Computed values

| Crystal | Symmetry | Case | Functional | Remark | Largest wavenumber from the one-atom partial Hessian (rest of the lattice frozen) [cm-1] | Single-atom vibrational frequency along the axis of intermediate stiffness with all other atoms frozen [cm-1] | Lowest vibrational wavenumber from the single-atom partial Hessian (all other atoms frozen) [cm-1] |
|---|---|---|---|---|---|---|---|
| 4H-SiC | - | complex formed by a carbon-site vacancy and a nitrogen substitutional on carbon, 4H polytype, charge -1, Cs symmetry, atom: the defect's N, with 3 Si as neighbours | DFT (r2SCAN) | - | 718 | 711 | 454 |
| β-Si₃N₄ | - | complex formed by a carbon substitutional on silicon and a carbon substitutional on nitrogen, charge +1, C1 symmetry, atom: the defect's C nearest to C, with 1 C, 1 N and 2 Si as neighbours | DFT (r2SCAN) | the structure may be metastable in r2SCAN | 821 | 764 | 449 |
| alpha-quartz SiO₂ | P3₂21 | complex formed by interstitial hydrogen and a magnesium substitutional on silicon, charge -1, C1 symmetry, atom: the defect's H, with 1 O as neighbours | DFT (r2SCAN) | - | 3380 | 989 | 544 |
| diamond cubic Si | - | complex formed by interstitial chlorine and substitutional sulfur, charge +1, Cs symmetry, atom: the defect's Cl, with 1 Si as neighbours | DFT (r2SCAN) | - | 450 | 68 | 67 |
| monoclinic HfO₂ | - | complex formed by interstitial nitrogen and a fluorine substitutional on oxygen, charge 0, at a 3-fold site of O, C1 symmetry, atom: the defect's F, with 3 Hf and 6 O as neighbours | DFT (r2SCAN) | - | 477 | 399 | 282 |